Mo1 N3 Pu1 (P21/m) was studied in r²SCAN, where its E_form equals -0.98 eV/atom. Pd7Zn (Fm-3m) was studied in r²SCAN, where its E_form equals -0.18 eV/atom. In5 La2 Mg1 (I4/mmm) was studied in r²SCAN, where its E_form equals -0.55 eV/atom. Ce2 N5 Ti1 Y1 (Cmc21) was studied in r²SCAN, where its E_form equals -1.64 eV/atom. Within r²SCAN, Hf4 In1 Zr1 (C2/m) is found to have an E_form of -0.07 eV/atom. Within r²SCAN, Cr1 Si1 Zr1 (P4/nmm) is found to have an E_form of -0.66 eV/atom. Cu4 Se3 (Fd-3m) was studied in r²SCAN, where its E_form equals -0.11 eV/atom. Within r²SCAN, Au1 In2 La1 (I4/mmm) is found to have an E_form of -0.66 eV/atom. Ba3 Bi4 O1 (P21/c) was studied in r2SCAN+rVV10, where its E_form equals -1.33 eV/atom. Within r²SCAN, Ac2 Cu1 K1 O5 (P4/mbm) is found to have an E_form of -2.51 eV/atom. C10H11N3O4 (P-1) was studied in r2SCAN+rVV10, where its E_form equals -0.34 eV/atom. Within r2SCAN+rVV10, C17H17BrO3 (P-1) is found to have an E_form of -0.17 eV/atom.